2×1-reconstructed clean Si(001), reaction B2H6(g) → BH3* + BH3* (dissociative adsorption; the two halves go to opposite ends of two neighbouring dimers) at whichever two nearby dimer atoms give the lowest path (bare Si and bare Si), surface cell area 2.36 nm² | RPBE//r²SCAN+rVV10 (remark: r2SCAN+rVV10 missed its lab check on barriers) | transition-state energy relative to an intermediate 0.76 eV | apparent activation energy (TS relative to the separated reactants) 0.52 eV | reverse reaction barrier 1.07 eV
hydroxylated α-cristobalite SiO$_2$(101) with 4.9 single silanols per nm², reaction O-H* + Si(nPr)(OMe)3 → O-Si(nPr)(OMe)2* + MeOH (first ligand exchange), surface cell area 1.63 nm² | r²SCAN+rVV10 (remark: this method missed its lab check on barriers; a higher saddle may lie on the way) | activation barrier from the adsorbed state 0.98 eV | apparent activation energy (TS relative to the separated reactants) -0.10 eV | E$_a$,rev (from adsorbed products) 1.11 eV